First-principles data

With vdW-DF-cx, we obtain for Mn2P2As3Br2Cl (space group Cm) (remark: doubtful: it includes the strain energy of another functional's geometry) a ΔH_mix relative to Mn2P2As3Cl3 (P31m) and Mn2P2As3Br3 (P31m) of 0.996 meV atom⁻¹.